DFT results

Calculations on InGa₃AsSb₃ in R3m, no. 160 (under biaxial strain of -4.5% in the (0001) plane) with LDA yield a near-Fermi-level density of states (DOS, window half-width ≈ 0.2 eV) of 0.109 states/eV per atom, a strain energy E_s of 44.90 meV atom⁻¹ and a mean in-plane stress (negative in compression) of -5.968 GPa.